{"compound": "HfRe2", "space_group": "P63/mmc", "system": "-0.75% biaxial strain in the (0001) plane", "method": "SevenNet-l3i5 (machine-learned potential)", "minimum optical phonon frequency ω_min at the Γ point (imaginary modes negative) [1/cm]": 57.57}
{"compound": "TaNbN2", "space_group": "No. 25", "method": "LDA", "cell parameter a [Å]": 2.850, "b [Å]": 2.918, "unit cell dimension c [Å]": 5.052, "mass density [g cm⁻³]": 11.93, "nearest-neighbor distance averaged over all atoms [Å]": 2.199, "minimum first-shell distance around N [Å]": 2.191}
{"compound": "Cu2InGaO4", "space_group": "No. 164", "method": "GW (G0W0 from PBEsol)", "calculated minimum direct band gap [eV]": 1.982}
{"compound": "HfZrTi2O8", "space_group": "No. 6", "method": "r²SCAN", "remark": "doubtful: it includes the strain energy of another functional's geometry", "formation energy per atom [eV/atom]": -3.46}